[transition-state theory on r2SCAN+rVV10] NH2/NH-terminated β-Si3N4(0001) (6.0 and 6.0 nm⁻², respectively), reaction N-SiH3* + NH2 → N-SiH2* + NH3 (hydrogen abstraction by a radical; following N-H* + SiH3(NiPr2) → N-SiH3* + HNiPr2; the grafted Si is bonded to one NH of the surface), 1.50 nm² cell (remark: not checked against measurements): lg(r/s⁻¹) per vacant site for reaction from the gas phase at 100 °C and 1 Torr = 4.5, lg(r/s⁻¹) per vacant site for reaction from the gas phase at 200 °C and 1 Torr = 4.2, lg(r/s⁻¹) per vacant site for reaction from the gas phase at 300 °C and 1 Torr = 4.1, lg(r/s⁻¹) per vacant site for reaction from the gas phase at 400 °C and 1 Torr = 4.0
[transition-state theory on HSE06-D3(BJ)//r2SCAN+rVV10] Si(111) surface with each topmost Si atom bonded to one H atom, etch step (*Si)SiH2(OH) + H2O(g) → *SiH + SiH2(OH)2(g) (H2O breaking the last Si-Si back bond), 1.15 nm² cell (remark: r2SCAN+rVV10 missed its lab check on barriers): log10 of the rate of passage through the TS in s⁻¹ per free site from the gas-phase reactant at 1 Torr and 25 °C = -15.6, log10 of the rate of passage through the TS in s⁻¹ per free site from the gas-phase reactant at 1 Torr and 250 °C = -7.9, log10 of the rate of passage through the TS in s⁻¹ per free site from the gas-phase reactant at 1 Torr and 600 °C = -3.8, log base 10 of the per-second reaction rate constant of the adsorbed species at 25 °C = -11.6, log base 10 of the per-second reaction rate constant of the adsorbed species at 250 °C = -1.8, log base 10 of the per-second reaction rate constant of the adsorbed species at 600 °C = 3.4
[transition-state theory on ωB97M-V//r2SCAN+rVV10] amorphous SiO2 with 4.1 OH per nm², etch step (*O)3Si(OH) + HCl(g) → (*O)2SiCl(OH) + *OH (HCl breaking the Si-O back bond), at a site where one Si atom starts bonded to O at 1.59, O at 1.61, O at 1.64, O at 1.65 Å, 1.45 nm² cell (remark: r2SCAN+rVV10 missed its lab check on barriers; one patch of a glass that a learned potential made; one site of one small amorphous model; the surface is metastable, as it has a lower form): lg(r/s⁻¹) per free surface site at 25 °C, starting from the gas at a pressure of 1 Torr = -13.0, lg(r/s⁻¹) per free surface site at 250 °C, starting from the gas at a pressure of 1 Torr = -6.5, lg(r/s⁻¹) per free surface site at 600 °C, starting from the gas at a pressure of 1 Torr = -3.0, log10 of the kinetic constant in s⁻¹ for the adsorbed molecule passing over the barrier at 25 °C = -9.2, log10 of the kinetic constant in s⁻¹ for the adsorbed molecule passing over the barrier at 250 °C = 0.0, log10 of the kinetic constant in s⁻¹ for the adsorbed molecule passing over the barrier at 600 °C = 4.8
[transition-state theory on rev-vdW-DF2//r2SCAN+rVV10] Si(001) surface with a 2×1 surface unit cell and Cl termination, reaction SiH2(g) + Cl* → SiH2Cl* (insertion in a surface bond) at a surface Ge atom next to Si, 2.36 nm² cell (remark: not checked against measurements; a higher saddle may lie on the way; a lower path may exist; a structure isn't fully relaxed): log rate (base 10, s⁻¹ per free site) with the gas at 1 Torr as the initial state, at 800 °C = 4.7, log rate (base 10, s⁻¹ per free site) with the gas at 1 Torr as the initial state, at 1000 °C = 4.3
[transition-state theory on r2SCAN+rVV10] clean Ge(001)-2×1, strained by −3.0% in its plane, reaction PH3(g) → PH2* + H* (dissociative adsorption) at the two atoms of one dimer (bare Ge and bare Ge), 2.41 nm² cell (remark: this method missed its lab check on barriers): log rate (base 10, s⁻¹ per free site) with the gas at 1 Torr as the initial state, at 300 °C = 3.1, log rate (base 10, s⁻¹ per free site) with the gas at 1 Torr as the initial state, at 400 °C = 3.0, log rate (base 10, s⁻¹ per free site) with the gas at 1 Torr as the initial state, at 500 °C = 2.9, log10[k(300 °C)/s⁻¹], starting from the adsorbed state = 4.9, log10[k(400 °C)/s⁻¹], starting from the adsorbed state = 6.0, log10[k(500 °C)/s⁻¹], starting from the adsorbed state = 6.9
[transition-state theory on HSE06-D3(BJ)//r2SCAN+rVV10] wurtzite-phase ZnO(0001) ALD starting surface with 5.6 bridging hydroxyls (OH) per nm², reaction O-InMe2* + H2O → O-InMe(OH)* + CH4 (co-reactant's ligand exchange; following O-H* + InMe3 → O-InMe2* + CH4; the grafted In is bonded to one O and one OH of the surface), 1.08 nm² cell (remark: r2SCAN+rVV10 missed its lab check on barriers; the polar slab has an unscreened field): log rate (base 10, s⁻¹ per free site) with the gas at 1 Torr as the initial state, at 300 °C = 1.4, log rate (base 10, s⁻¹ per free site) with the gas at 1 Torr as the initial state, at 400 °C = 1.3, log10[k(100 °C)/s⁻¹], starting from the adsorbed state = -2.1, log10[k(200 °C)/s⁻¹], starting from the adsorbed state = 1.0, log10[k(300 °C)/s⁻¹], starting from the adsorbed state = 2.9, log10[k(400 °C)/s⁻¹], starting from the adsorbed state = 4.3
[transition-state theory on r2SCAN+rVV10] monoclinic HfO2(001) after amination, with 3.8 bridging NH2 and 3.8 bridging OH per nm², etch step *Hf + *OH + HBr(g) → *Hf-Br + H2O(g) (HBr turning OH into H2O), 1.06 nm² cell (remark: not checked against measurements; a lower path may exist; the products lie above the transition state; the surface is metastable, as it has a lower form): lg(r/s⁻¹) per free surface site at 600 °C, starting from the gas at a pressure of 1 Torr = 4.0
[transition-state theory on rev-vdW-DF2//r2SCAN+rVV10] amorphous InGaZnO4 surface bearing 6.9 OH groups per nm², reaction O-TiCl3* + H2O → O-TiCl2(OH)* + HCl (co-reactant's ligand exchange; following O-H* + TiCl4 → O-TiCl3* + HCl; the grafted Ti is bonded to one O and one OH of the surface), 1.16 nm² cell (remark: r2SCAN+rVV10 missed its lab check on barriers; one patch of a glass that a learned potential made; the products lie above the transition state): log rate (base 10, s⁻¹ per free site) with the gas at 1 Torr as the initial state, at 100 °C = 2.7, log rate (base 10, s⁻¹ per free site) with the gas at 1 Torr as the initial state, at 200 °C = 2.5, log rate (base 10, s⁻¹ per free site) with the gas at 1 Torr as the initial state, at 300 °C = 2.4, log rate (base 10, s⁻¹ per free site) with the gas at 1 Torr as the initial state, at 400 °C = 2.4, log10[k(100 °C)/s⁻¹], starting from the adsorbed state = 5.2, log10[k(200 °C)/s⁻¹], starting from the adsorbed state = 6.9
[transition-state theory on RPBE//r2SCAN+rVV10] clean (0001) facet of α-Al2O3, etch step CH3F(g) → CH3 (on 1 O) + F (on 1 Al) (CH3F breaking its C-F bond), 1.37 nm² cell (remark: not checked against measurements): lg(r/s⁻¹) per free surface site at 250 °C, starting from the gas at a pressure of 1 Torr = -5.5, lg(r/s⁻¹) per free surface site at 600 °C, starting from the gas at a pressure of 1 Torr = -2.3, log10 of the kinetic constant in s⁻¹ for the adsorbed molecule passing over the barrier at 25 °C = -6.6, log10 of the kinetic constant in s⁻¹ for the adsorbed molecule passing over the barrier at 250 °C = 1.7, log10 of the kinetic constant in s⁻¹ for the adsorbed molecule passing over the barrier at 600 °C = 6.2
[transition-state theory on rev-vdW-DF2//r2SCAN+rVV10] hydroxylated β-Ga2O3(010) with 5.8 terminal and 5.8 bridging OH/nm², reaction O-H* + SnBr4 → O-SnBr3* + HBr (first ligand exchange), 1.37 nm² cell (remark: r2SCAN+rVV10 missed its lab check on barriers; a higher saddle may lie on the way; a lower path may exist; the products lie above the transition state): log rate (base 10, s⁻¹ per free site) with the gas at 1 Torr as the initial state, at 200 °C = -0.9, log rate (base 10, s⁻¹ per free site) with the gas at 1 Torr as the initial state, at 300 °C = -0.8, log rate (base 10, s⁻¹ per free site) with the gas at 1 Torr as the initial state, at 400 °C = -0.7, log10[k(100 °C)/s⁻¹], starting from the adsorbed state = -4.0, log10[k(200 °C)/s⁻¹], starting from the adsorbed state = -0.4, log10[k(300 °C)/s⁻¹], starting from the adsorbed state = 1.9
[transition-state theory on HSE06-D3(BJ)//r2SCAN+rVV10] monolayer MoSe2, etch step Cl2(g) → Cl (held as an anion, near the surface but with no covalent bond to it) + Cl (on 1 Se) (Cl2 breaking its Cl-Cl bond), 1.51 nm² cell (remark: not checked against measurements): lg(r/s⁻¹) per free surface site at 25 °C, starting from the gas at a pressure of 1 Torr = -13.0, lg(r/s⁻¹) per free surface site at 250 °C, starting from the gas at a pressure of 1 Torr = -6.3, lg(r/s⁻¹) per free surface site at 600 °C, starting from the gas at a pressure of 1 Torr = -2.5, log10 of the kinetic constant in s⁻¹ for the adsorbed molecule passing over the barrier at 25 °C = -8.3, log10 of the kinetic constant in s⁻¹ for the adsorbed molecule passing over the barrier at 250 °C = 0.6, log10 of the kinetic constant in s⁻¹ for the adsorbed molecule passing over the barrier at 600 °C = 5.3
[transition-state theory on RPBE//r2SCAN+rVV10] clean Si0.75Ge0.25(001)-(2×1) at the in-plane lattice constant of Si (−1.0% strain), reaction SiH4(g) → SiH3* + H* (dissociative adsorption; SiH3 goes to the Ge atom and H to the Si atom) at the two atoms of one dimer (bare Si and bare Ge), 2.36 nm² cell (remark: r2SCAN+rVV10 missed its lab check on barriers; one random arrangement of the alloy): log rate (base 10, s⁻¹ per free site) with the gas at 1 Torr as the initial state, at 400 °C = -1.3, log rate (base 10, s⁻¹ per free site) with the gas at 1 Torr as the initial state, at 600 °C = -0.2, log rate (base 10, s⁻¹ per free site) with the gas at 1 Torr as the initial state, at 800 °C = 0.4, log rate (base 10, s⁻¹ per free site) with the gas at 1 Torr as the initial state, at 1000 °C = 0.9